Formula, Space group, Functional, Ordinary index no at 589 nm (E ⊥ c), Index of refraction along c at a wavelength of 589 nm
Rb2CeU3O12 (rubidium cerium uranium oxide), R-3m, r2SCAN shifted to the HSE06 gap, 2.03, 2.06
Na2BaV2O7 (sodium barium vanadium oxide), R32, r2SCAN shifted to the HSE06 gap, 1.76, 1.71